Within PBEsol, the point defect $\mathrm{V_{Ga}}$ (q = 0) (site 1 of 4) in Ga$_{2}$NP [Cm, #8] (32-atom cell, chemical potentials of the pure elements) is found to have a formation energy of 2.40 eV.